First-principles data

compound	case	functional	remark	result
W(110) (clean surface)	bis(cyclopentadienyl)dimethylhafnium adsorbed on a full inhibitor layer of butanethiol (bound by BuSH → C4H9S* + ½ H2; 6.1 per nm²), less one molecule per cell,, 1.48 nm² surface unit cell	transition-state theory on r2SCAN+rVV10	not checked against measurements; the reference layer relaxed to a lower form; with estimated vibrations	log10 of the molecular desorption rate constant in s⁻¹ at 150 °C 12.3
amorphous HfO2 with 6.7 OH per 100 Å² of surface	reaction O-[C3H9Si]* + ZrCp(NMe2)3 → O-Zr(C5H5)(NMe2)2* + [C3H9Si]NMe2 (ZrCp(NMe2)3 = (cyclopentadienyl)tris(dimethylamido)zirconium) at a full inhibitor layer of (dimethylamino)trimethylsilane (bound by SiMe3(NMe2) + H* → SiC3H9* + C2H7N; 2.5 per nm²), 1.19 nm² surface unit cell	ωB97M-V//r2SCAN+rVV10	not checked against measurements; one patch of a glass that a learned potential made	reaction energy between isolated reactants and isolated products -0.08 eV
Si(110) at 1 ML H coverage (one H on every top-layer Si)	reaction Si-H* + HfCp(NMe2)3 → Si-Hf(NMe2)3* + CpH (HfCp(NMe2)3 = (cyclopentadienyl)tris(dimethylamido)hafnium), lateral cell area 1.25 nm², under 10 Pa of gas	transition-state theory on rev-vdW-DF2//r2SCAN+rVV10	this method missed its lab check on sticking probabilities; with estimated vibrations	log10[k(250 °C)/s⁻¹] for the adsorbed precursor state reacting -8.9
bare TiN(100)	MoCl5 adsorbed on a full inhibitor layer of imidazole (bound by imidazole → C3H3N2* + ½ H2; 3.9 per nm²), less one molecule per cell,, 1.78 nm² cell, gas at 10 Pa	transition-state theory on rev-vdW-DF2//r2SCAN+rVV10	not checked against measurements; the inhibitors move aside, over an unknown barrier; with estimated vibrations	base-10 logarithm of the equilibrium fractional coverage of the intact adsorbate at 400 °C, without reactions 0.0
amorphous SiO2 with 4.1 OH per nm²	HfCl4 adsorbed on a full inhibitor layer of octylphosphonic acid (bound by OctPO3H2 + OH* → PC8H18O3* + H2O; 4.1 per nm²), less one molecule per cell,, 1.45 nm² cell, gas at 10 Pa	transition-state theory on ωB97M-V//r2SCAN+rVV10	not checked against measurements; it binds more strongly between the inhibitors; one patch of a glass that a learned potential made; rates may be too high at low temperature; the reference layer relaxed to a lower form; the slab has a lower form; with estimated vibrations	base-10 logarithm of the equilibrium fractional coverage of the intact adsorbate at 250 °C, without reactions -6.8
bare Co(0001)	reaction MoCl5 → MoCl5* (between the inhibitors) at a full inhibitor layer of butanal (bound by butanal → C4H7O* + ½ H2; 6.1 per nm²), less one molecule per cell,, 1.47 nm² cell, gas at 10 Pa	transition-state theory on r2SCAN+rVV10	not checked against measurements; from a constrained structure, not a true saddle; the inhibitors move aside, over an unknown barrier; the reference layer relaxed to a lower form; the top may be a constrained point on the way into the layer; with estimated vibrations	log10 of the reverse rate constant in s⁻¹ at 400 °C 4.2
Ir(111) (clean surface)	reaction Ru(EtCp)2 → C14H17Ru* + H* (by C-H scission; Ru(EtCp)2 = bis(ethylcyclopentadienyl)ruthenium) at a full inhibitor layer of (dimethylamino)trimethylsilane (bound by SiMe3(NMe2) → SiC5H14N* + ½ H2; 1.9 per nm²), lateral cell area 1.59 nm², under 10 Pa of gas	transition-state theory on optB88-vdW//r2SCAN+rVV10	not checked against measurements; with estimated vibrations	Arrhenius activation energy of the surface reaction starting from the adsorbed state at 250 °C 1.46 eV; log10[k(250 °C)/s⁻¹] for the adsorbed precursor state reacting -2.0; log10 of the reverse rate constant in s⁻¹ at 250 °C 6.4; log10 of the reaction probability per impingement at T = 250 °C -11.4
(0001) surface of wurtzite CoO bearing 5.7 bridging OH groups per square nanometre, representing cobalt native oxide	MoO2Cl2 adsorbed on a full inhibitor layer of 3-hexyne (bound by hexyne + H* → C6H11*; 2.8 per nm²), lateral cell area 1.40 nm², under 10 Pa of gas	transition-state theory on HSE06-D3(BJ)//r2SCAN+rVV10	not checked against measurements; with estimated vibrations	base-10 logarithm of the equilibrium fractional coverage of the intact adsorbate at 400 °C, without reactions -10.3
a-Si2N2O surface with 1.7 NH2 nm⁻², 3.4 OH nm⁻² and 3.4 NH nm⁻²	reaction N-H* + Ru(PhEt)(Et-chd) → N-Ru(PhEt)(Et-chd·H)* (Ru(PhEt)(Et-chd) = (1-ethyl-1,4-cyclohexadiene)(ethylbenzene)ruthenium), lateral cell area 1.18 nm², under 10 Pa of gas	transition-state theory on ωB97M-V//r2SCAN+rVV10	r2SCAN+rVV10 missed its lab check on sticking probabilities; a lower path may exist; its edge-sharing tetrahedra may be unusually reactive; one patch of a glass that a learned potential made; the product can fall back, so it assumes a further step that takes 1 s; the slab has a lower form; with estimated vibrations	log₁₀ of the net reaction rate per surface site (s⁻¹) at 150 °C, side reactions ignored -19.5; log₁₀ of the net reaction rate per surface site (s⁻¹) at 250 °C, side reactions ignored -18.9; log₁₀ of the net reaction rate per surface site (s⁻¹) at 350 °C, side reactions ignored -18.5; log₁₀ of the net reaction rate per surface site (s⁻¹) at 450 °C, side reactions ignored -18.1
Ru(0001) (clean surface)	reaction CCTBA → C12H9Co2O6* + H* (by C-H scission; CCTBA = dicobalt hexacarbonyl tert-butylacetylene) at a full inhibitor layer of aniline (bound by aniline → C6H6N* + ½ H2; 1.9 per nm²), lateral cell area 1.57 nm², under 10 Pa of gas	transition-state theory on optB88-vdW//r2SCAN+rVV10	not checked against measurements; from a constrained structure, not a true saddle; other bonds change too; the inhibitors move aside, over an unknown barrier; the top may be a constrained point on the way into the layer; with estimated vibrations	log₁₀ of the net reaction rate per surface site (s⁻¹) at 150 °C, side reactions ignored 4.1; log₁₀ of the net reaction rate per surface site (s⁻¹) at 250 °C, side reactions ignored 3.4; log₁₀ of the net reaction rate per surface site (s⁻¹) at 350 °C, side reactions ignored 2.1
bare Mo(110)	reaction C11H19O2* + H2 → Hthd + H* at a full inhibitor layer of 2,2,6,6-tetramethyl-3,5-heptanedione (enol) (bound by Hthd → C11H19O2* + ½ H2; 1.3 per nm²), 1.54 nm² cell	r2SCAN+rVV10	this method missed its lab check on layers' densities and losses	reaction energy from the separated reactants to the adsorbed products 0.11 eV; reaction energy between isolated reactants and isolated products 3.00 eV; product desorption energy 2.89 eV
bare Cu(111)	reaction Ru(chd)(CO)3 → Ru(chd)(CO)2* + CO* (Ru(chd)(CO)3 = tricarbonyl(1,3-cyclohexadiene)ruthenium) at a full inhibitor layer of pyridine (bound by pyridine → C5H4N* + ½ H2; 4.7 per nm²), less one molecule per cell,, 1.48 nm² cell, gas at 10 Pa	transition-state theory on r2SCAN+rVV10	not checked against measurements; an unconfirmed saddle; the inhibitors move aside, over an unknown barrier; with estimated vibrations	Arrhenius activation energy of the surface reaction starting from the adsorbed state at 250 °C 1.23 eV; base-10 logarithm of the Arrhenius A factor for reaction from the adsorbed precursor state in s⁻¹ at 250 °C 12.5; log10[k(250 °C)/s⁻¹] for the adsorbed precursor state reacting 0.7; log10 of the reverse rate constant in s⁻¹ at 250 °C 12.2; log10 of forward reaction events per site per second at 250 °C, disregarding the reverse reaction -7.9
OH-terminated a-MoO3 (4.1 OH/nm²) as a model for molybdenum native oxide	reaction [C4H9O3P]H* + MoCl5 → [C4H9O3P]MoCl4* + HCl at a full inhibitor layer of butylphosphonic acid (bound by BuPO3H2 + OH* → PC4H10O3* + H2O; 3.4 per nm²), lateral cell area 1.46 nm², under 10 Pa of gas	transition-state theory on rev-vdW-DF2//r2SCAN+rVV10	not checked against measurements; a chelated product may be lower; from a constrained structure, not a true saddle; one patch of a glass that a learned potential made; the products lie above the transition state; the separated products may be too high; with estimated vibrations	log₁₀ of the net reaction rate per surface site (s⁻¹) at 250 °C, side reactions ignored -0.5; log₁₀ of the net reaction rate per surface site (s⁻¹) at 400 °C, side reactions ignored -0.1; log₁₀ of the net reaction rate per surface site (s⁻¹) at 550 °C, side reactions ignored 0.2
H/Ge(100)-(2×1) at one H per dimer atom	tricarbonyl(trimethylenemethane)ruthenium adsorbed, 1.28 nm² surface unit cell	transition-state theory on optB88-vdW//r2SCAN+rVV10	not checked against measurements	log10 of the molecular desorption rate constant in s⁻¹ at 150 °C 11.9; log10 of the molecular desorption rate constant in s⁻¹ at 250 °C 12.9
amorphous Si3N4 with 4.3 NH2 and 4.3 NH per 100 Å² of surface	reaction [C8H17O3P]H* + HfCl4 → [C8H17O3P]HfCl3* + HCl at a full inhibitor layer of octylphosphonic acid (bound by OctPO3H2 + NH2* → PC8H18O3* + NH3; 4.3 per nm²), lateral cell area 1.16 nm², under 10 Pa of gas	transition-state theory on rev-vdW-DF2//r2SCAN+rVV10	not checked against measurements; from a constrained structure, not a true saddle; its edge-sharing tetrahedra may be unusually reactive; one patch of a glass that a learned potential made; the slab has a lower form; the top may be a constrained point on the way into the layer; with estimated vibrations	Arrhenius activation energy of the surface reaction starting from the adsorbed state at 250 °C 1.74 eV; log10[k(250 °C)/s⁻¹] for the adsorbed precursor state reacting -5.6; log10 of the reaction probability per impingement at T = 250 °C -20.1
W native oxide, modeled as a-WO3 with 4.1 OH/nm²	tetrakis(dimethylamido)hafnium adsorbed on a full inhibitor layer of 3-hexyne (bound by hexyne + H* → C6H11*; 2.7 per nm²), less one molecule per cell,, 1.46 nm² surface unit cell	HSE06-D3(BJ)//r2SCAN+rVV10	not checked against measurements; one patch of a glass that a learned potential made	energy change on adsorption of the intact molecule (negative if bound) -1.06 eV